Rb3RhH6 (Fm-3m), (110) surface, 9.1 Å film by HSE06 → surface energy per unit area 0.36 J/m^2
Cu8Al3 intermetallic (C2/m), (100) surface plane, 11.9 Å thick layer by LDA (remark: doubtful: it includes the strain energy of another functional's geometry) → surface energy per unit area 2.08 J/m^2
W2Mo13 intermetallic (P-1), (010) surface plane, 12.8 Å thick layer by PBEsol (remark: doubtful: a label or description may not fit the structure that was computed) → surface energy per unit area 3.33 J/m^2
barium tantalum rhodium oxide (BaTaRhO6) (P312), (11-20) surface plane, 10.5 Å thick layer by LDA (remark: doubtful: it includes the strain energy of another functional's geometry) → surface energy per unit area 0.87 J/m^2
Ba5Ca intermetallic (P-62m), (10-10) surface plane, 19.1 Å thick layer by r²SCAN+SOC (remark: doubtful: the cells may differ in a second way, such as a distortion that only some of them made, so their differences needn't come from the stated change) → surface energy per unit area 0.36 J/m^2
Sc2AlSi2 (P4/mbm), (100) surface, 16.4 Å film by PBEsol → surface energy per unit area 1.65 J/m^2
Pb4SnSeTe4 (I4mm), (110) surface plane, 12.7 Å thick layer by r2SCAN → surface energy per unit area 0.13 J/m^2
PdAg2F5 (C2/c), (100) surface, 10.0 Å film by SevenNet-l3i5+D3(BJ) (machine-learned potential) → surface energy per unit area 0.28 J/m^2
rubidium nickel hydride (Rb2NiH4) (I4/mmm), (100) surface plane, 14.6 Å thick layer by r2SCAN → surface energy per unit area 0.25 J/m^2
Bi3AsS3 (P21/m), (010) surface, 4.1 Å film by LDA (remark: doubtful: it includes the strain energy of another functional's geometry) → surface energy per unit area 0.46 J/m^2
Li2AuSn2 intermetallic (I4_1/amd), (001) surface plane, 19.6 Å thick layer by HSE06 (remark: doubtful: it includes the strain energy of another functional's geometry) → surface energy per unit area 1.04 J/m^2
TiMo3 intermetallic (P2_1/m), (010) surface plane, 4.4 Å thick layer by EAM (force field) → surface energy per unit area 1.93 J/m^2
Ba2Ag2S2Se (C2/m), (001) surface plane, 11.9 Å thick layer by r²SCAN+SOC (remark: doubtful: it includes the strain energy of another functional's geometry) → surface energy per unit area 0.33 J/m^2
CsHSe (R3m), (11-20) surface plane, 14.0 Å thick layer by LDA → surface energy per unit area 0.21 J/m^2
Sr6Pt2Au intermetallic (P-31m), (10-10) surface plane, 12.9 Å thick layer by PBEsol → surface energy per unit area 0.68 J/m^2
Pt3Cu4 (C2/m), (100) surface, 5.2 Å film by EAM (force field) → surface energy per unit area 2.13 J/m^2